Simulation summary

Crystal & Symmetry & Case & Method & Remark & Result & observed \\
\hline
Cd2HgF6 (cadmium mercury fluoride) & P-3m1 & - & DFT (PBEsol) & - & CBM effective mass 0.37 m₀ & - \\
Hg5S3SeTe & Imm2 & - & DFT (PBEsol) & - & cell volume per atom 28 A^3/atom & - \\
Ba2SbI & P4/mmm & +1.6% biaxial strain in the (001) plane & DFT (PBE) & - & a-axis lattice constant 5.155 Å; lattice constant c 6.998 Å; crystallographic density Dx 4.673 g/cm3; average nearest-neighbor distance ⟨dNN⟩ 3.499 Å; d_min(Ba–first shell) 3.499 Å; d_max from Ba to its first coordination shell 3.645 Å & - \\
intermetallic CoAg2Al3 & P3m1 & uniaxial strain ε = -2% along [1-100] & DFT (PBE) & - & net magnetic moment μ 0.1 μB/atom & - \\
YIn5N6 (yttrium indium nitride) & C2/m & with the lattice vectors of YSc5N6 & rev-vdW-DF2 & - & calculated band gap Eg 0.6 eV & - \\
Ca2LaRuO6 (calcium lanthanum ruthenium oxide) & R-3 & - & MACE-MPA-0 (machine-learned potential) & not the ground state; without LO-TO splitting & highest optical phonon frequency at Γ 663 cm⁻¹ & - \\
D022 VPd3 & I4/mmm & -1.2% biaxial strain in the (001) plane & revPBE & - & DOS within ~0.2 eV of EF 0.785 states/eV per atom; mean carrier speed at the Fermi energy 3.193 10⁵ m/s; spin polarization near the Fermi level 35.14 %; largest atomic spin magnetic moment 0.740 μB & - \\
Hf2ZrTiO8 (hafnium zirconium titanium oxide) & P2/m & uniaxial strain ε = +1% along [001] & DFT (PBEsol) & - & cell volume per atom 12 A^3/atom & - \\
Sr2HfSnO6 (strontium hafnium tin oxide) & P4/m & biaxially strained by +2% in the (001) plane, cell otherwise fixed & DFT (PBEsol) & - & calculated smallest direct gap 3.581 eV & - \\
Hg4InFeO7 (mercury indium iron oxide) & P63/mmc & - & PBE+U & - & cell volume per atom 16 A^3/atom & - \\
cubic CaZrO3 & Pm-3m & started as Cmmm & DFT (r2SCAN) & doubtful: it includes the strain energy of another functional's geometry & ΔEf -3.4 eV atom⁻¹ & CaZrO3 (perovskite, Pnma): formation enthalpy = -1766.9 kJ/mol, or -3.6625 eV/atom (298.15 K) \\
delta′-NbN & P63/mmc & +0.8% biaxial strain in the (0001) plane & MACE-MPA-0 (machine-learned potential) & - & lowest ω_opt(Γ) (< 0 if imaginary) 186.9 cm⁻¹ & - \\